formula; system; method; remark; result
SiFI2 adsorbate on the Si-terminated (021) surface of ZrSi2 (axis setting c < a < b); -; rev-vdW-DF2; -; "shortest bond from adsorbate Si to surface Si 2.30 Å; shortest bond from adsorbate I to surface Zr 3.39 Å; F-Si bond length within the adsorbate 1.61 Å; longest Si-I bond length within the adsorbate 2.54 Å"
SiH2 adsorbed on the Si-terminated Mo3Si(110) surface pre-covered by 5.9 O nm⁻²; 1.35 nm² cell; rev-vdW-DF2; the layer rearranges into a higher form than its reference, and a lower one may exist; "shortest bond from adsorbate Si to surface Si 2.40 Å; shortest bond from adsorbate Si to surface Mo 2.46 Å; shortest bond from adsorbate H to surface Mo 1.81 Å; longest Si-H bond length within the adsorbate 1.77 Å"
SiH2CH3 adsorbed on Si-terminated IrSi(011) (axes b < a < c) precovered with 7.6 Si per nm²; 1.57 nm² cell; rev-vdW-DF2; -; "shortest bond from adsorbate Si to surface Si 2.36 Å; C-H bond length within the adsorbate 1.10 Å; C-Si bond length within the adsorbate 1.88 Å; Si-H bond length within the adsorbate 1.50 Å"
SiH3SiH2SiH2 adsorbed on the Si-terminated NbSi2(10-12) surface pre-covered by 6.5 Br nm⁻²; 1.53 nm² cell; rev-vdW-DF2; "the surface itself rearranges; an adsorbed state may be short-lived"; "shortest bond from adsorbate Si to surface Si 2.22 Å; shortest bond from adsorbate Si to surface Nb 2.82 Å; shortest bond from adsorbate H to surface Nb 1.93 Å; longest Si-H bond length within the adsorbate 1.60 Å; Si-Si bond length within the adsorbate 2.36 Å"
SiF2/HfSi(210) (Si termination, lattice parameters b < c < a); -; rev-vdW-DF2; -; "shortest bond from adsorbate Si to surface Si 2.54 Å; shortest bond from adsorbate Si to surface Hf 2.60 Å; shortest bond from adsorbate F to surface Hf 2.26 Å; longest F-Si bond length within the adsorbate 1.76 Å"